Simulation summary

compound  space group  method  formation energy from the elements [eV atom⁻¹]
MgCdZn4Te6  P3m1, No. 156  HSE06  -0.7